Simulation summary

An ordered monolayer of the phosphonic acid C10H6F17O3P (R-PO(OH)2 → RPO3* + H2, R = 1H,1H,2H,2H-perfluorodecyl) on bare Cu(111) surface (molecules packed at 3.64 per nm², 2 to a cell) was studied in BEEF-vdW on rev-vdW-DF2 geometries (remark: this kind of calculation missed its lab check; such changes were mostly too negative), where its change in work function on coating equals 1.50 eV.